GaCl3(ads) on a-Al2O3, OH site density 7.2 /nm², not dissociated, surface concentration 0.90E14 cm-2 by r²SCAN+rVV10 (remark: one small patch, and a learned potential made the glass; the surface is metastable, as it has a lower form; a bond of the surface opens) => shortest bond length between an Ga atom of the adsorbate and an O atom of the surface 1.90 angstrom, shortest O-H···Cl hydrogen bond length, from surface H to acceptor Cl 2.38 angstrom, largest change in Ga–Cl bond distance upon adsorption 0.075 angstrom